[rev-vdW-DF2] reaction Rh(C2H4)2(acac)* → Rh(CH3C(O)CHC(CH2)O)(C2H4)2* + H* on Rh(100), acac: acetylacetonate: C-H distance in the transition state (breaking bond) = 1.49 Å, magnitude of the transition state's imaginary frequency (rigid slab) = 630 cm-1, net Bader charge on the adsorbate in the transition state = -0.42 e, zero-point correction to the forward barrier = -0.15 eV
[rev-vdW-DF2] HCOOH(ad) → COOH(ad) + H(ad) on EtCp/Ir(211) (EtCp precoverage 1.6 × 10¹⁴ cm⁻²), simulation cell of 1.82 nm² in the surface plane: C-H distance in the transition state (breaking bond) = 1.19 Å, magnitude of the transition state's imaginary frequency (rigid slab) = 423 cm-1, net Bader charge on the adsorbate in the transition state = -0.39 e, zero-point correction to the forward barrier = -0.08 eV